DFT results

We ran SCAN+rVV10 on an ultrathin sheet of C₁₂Ca in P6/mmm, hexagonal (number of layers: 2) and found that its density of states within about 0.2 eV of the Fermi level is 0.183 states/eV per atom. When the (10-10) surface of ScZrIn in P63/mmc (8.6 Å film) is calculated with vdW-DF2 (remark: doubtful: it includes the strain energy of another functional's geometry), the surface energy is 1.1 J/m².